DFT results

At the r2SCAN meta-GGA level, a Zn atom (bonded to 4 O; 3.79 Å from the defect) at an O vacancy (charge +2; the missing O was bonded to 1 In and 3 Zn; nearest metals Zn at 2.0 Å, Zn at 2.1 Å, Zn at 2.5 Å, In at 2.8 Å and In at 2.9 Å) in amorphous In-Zn oxide (In:Zn = 1:2) (remark: not checked against measurements; a learned potential made the glass; includes a lasting rearrangement of the glass; without the cell's charged background, about 0.2 eV higher per unit of positive charge; with the core hole its sign may differ) shows an initial-state Zn 1s binding energy relative to the average for zinc in the defect-free film of 0.28 eV and an initial-state Zn 1s core-level binding energy shift relative to the same atom in the defect-free structure of 0.24 eV. According to r2SCAN meta-GGA, a Zn atom (bonded to 4 O; 2.55 Å from the defect) at interstitial H (charge +1; as a hydroxyl; nearest metals Zn at 2.3 Å, Zn at 2.3 Å, Ga at 2.4 Å, Zn at 2.5 Å and Ga at 3.0 Å) in gallium zinc oxide (amorphous, 1 Ga per 1 Zn) (remark: not checked against measurements; a learned potential made the glass; without the cell's charged background, about 0.2 eV higher per unit of positive charge; with the core hole its sign may differ) has an initial-state Zn 1s binding energy relative to the average for zinc in the defect-free film of 0.14 eV and an initial-state Zn 1s core-level binding energy shift relative to the same atom in the defect-free structure of 0.31 eV.